Computed values

Within r2SCAN, the (001) surface of TaNbC2 (I41/amd) (6.7 Å film) is found to have a density of states N(E) averaged over approximately EF ± 0.2 eV of 0.341 states/eV per atom.
The (11-20) surface of BaIr2PdGa4 (R-3m) (4.3 Å film) was studied in BEEF-vdW, where its calculated bandgap equals 0.00 eV.
The (0001) surface of Mg6Rh2Pd (P-3m1) (16.9 Å film) was studied in r2SCAN, where its average nearest-neighbor distance ⟨dNN⟩ equals 2.664 Å, its distance between the top and bottom atomic planes of the slab equals 15.70 Å and its shortest interatomic distance d_min equals 2.540 Å.
Within r2SCAN, a neutral iron vacancy in Mn2FeTaO6 (R3) (40-atom simulation cell) is found to have a total spin magnetic moment of the cell of 16 μ_B and a max. atomic spin moment ms of 4.295 μ_B.
Within vdW-DF3-opt1, Pt2Ag7 (P-62m) is found to have a density of states N(E) averaged over approximately EF ± 0.4 eV of 0.379 states/eV per atom.
the PdAgZn2 (110) surface (Fm-3m) (film 8.7 angstroms in thickness) was studied in HSE06 (remark: doubtful), where its density of states N(E) averaged over approximately EF ± 0.2 eV equals 0.290 states/eV per atom.
The (100) surface of MgTi2Pt2 (P4/mbm) (3.8 Å film) was studied in optB88-vdW (remark: doubtful: it includes the strain energy of another functional's geometry), where its γ_surf equals 1.98 J m⁻².
Rb2Cd2SSe2 (C2/m) was studied in OFR2, where its electron effective mass equals 0.22 mₑ.
YPtSn (P-62m) was studied in r2SCAN+SOC, where its density of states N(E) averaged over approximately EF ± 0.2 eV equals 0.291 states/eV per atom.
Within BEEF-vdW, VMoSi2Ge2 (Aem2) is found to have a density of states N(E) averaged over approximately EF ± 0.4 eV of 0.353 states/eV per atom and an enthalpy of mixing ΔH_mix from the Cmme end members VMoGe4 and VMoSi4 of 35.92 meV per atom.
Within PET-OMAD-S+D3(BJ) (machine-learned potential), InAl3Ga2Te3Se3 (Cm) is found to have a Hill-averaged shear modulus GH of 18.81 GPa, a VRH Young's modulus of 46.99 GPa, a frequency of the highest optical mode at Γ in the computed cell of 390.2 cm-1, an enthalpy of mixing ΔH_mix from the Cm end members InGa5Te3Se3 and InAl5Te3Se3 of -1.408 meV per atom and a νH of 0.249.
Within r2SCAN, Hf2ZnIn (P4/mmm) is found to have a mean atomic volume of 19.5 Å^3/atom.